DFT results

compound; space group; case; expt.; functional; result
Fe4Pd4Ni5 (100); I4/m, #87; d_slab = 4.7 Å; -; AM05; "density of states N(E) averaged over approximately EF ± 0.2 eV 0.782 states/eV per atom; largest on-site spin moment 3.194 μB"
LaPdZn; Pnma, #62; -; -; PBEsol; elastic-constant Debye temperature TD 182.4 K
AlB2-type tantalum diboride (10-11); -; d_slab = 8.3 Å; bulk TaB2 (P6/mmm): band gap 0 eV (metallic, no gap); HSE06; computed band gap 0.0 eV
Hf2TiV2S10; P-3m1; -; -; r2SCAN; "density of states N(E) averaged over approximately EF ± 0.4 eV 0.319 states/eV per atom; DOS spin polarization near EF 79.49 %; largest on-site spin moment 1.249 μB"